Computed values

Formula, Space group, System, Method, QTAIM atomic charge of Zr in the ground state [e], Change in Zr Bader charge relative to the perfect crystal [e]
monoclinic ZrO2, P21/c, "Ga on Zr's site next to N on O's site, charge +2, on the O site with 3 Zr at 2.05 to 2.16 Å, atom: Zr with 6 O at 2.03 to 2.25 Å and 1 N at 2.43 Å, 2.2 Å from the defect", r2SCAN meta-GGA, 2.62, -0.05